First-principles data

[r2SCAN+rVV10] CoPtSe4 (P2/m, #10), +3% uniaxial strain along [010]: longest distance from Co to its first shell of neighbours = 2.406 Å, mean transverse strain = -0.855 %
[DFT-r2SCAN] Ti2Rh2Co3Ni (Fmmm, #69): longest distance from Co to its first shell of neighbours = 2.595 Å